Calculated properties

BiSc$_{3}$Se$_{2}$TeS$_{3}$, ultrathin sheet / PBEsol0 (remark: doubtful: it includes the strain energy of another functional's geometry) / E$_{mix}$ (reference: BiSc$_{3}$Se$_{2}$Te$_{4}$ and BiSc$_{3}$Se$_{2}$S$_{4}$ sheets of the same type) -5.583 meV atom⁻¹